When Hf on Si's site near the interface of SiO2 on Si0.75Ge0.25(001) strained to Si (z = 1.4 Å into a-SiO₂ (z = 0 at interface 1), bonding neighbors: 4 O) is calculated with TASK (remark: one site in one model; shallow levels aren't counted), the stable charge across the gap of Si0.75Ge0.25 is 0.00 e.